According to r²SCAN+rVV10, HfS2(10-10) in P-3m1 (1T polytype, sulfur-terminated on both sides, 15.7 Å slab relaxed in a 1×1 cell, cut across a 1.05 Å interplanar gap, Hf atom 1.29 Å below the outermost atom) (remark: may depend on the slab's thickness) has an atomic displacement along the outward surface normal from the bulk-truncated position of -0.07 Å, an in-plane displacement from the bulk position of 0.32 Å, a Bader charge of 2.14 e and a shortest Hf-S interatomic distance of 2.426 Å.